DFT results

Crystal & Space group & Theory & Arithmetic mean of the Voigt and Reuss shear moduli [GPa] & Young's modulus (Voigt–Reuss–Hill average) [GPa] & Elastic constant C$_{11}$ [GPa] & Elastic constant C$_{12}$ [GPa] & Elastic constant C$_{13}$ [GPa] & Elastic constant C$_{33}$ [GPa] \\
\hline
rhombohedral Sc$_{4}$Y$_{4}$As$_{4}$Bi$_{3}$Sb & R3m & PET-OMat-S (machine-learned potential) & 34.82 & 88.66 & 105.6 & 36.93 & 50.38 & 100.1 \\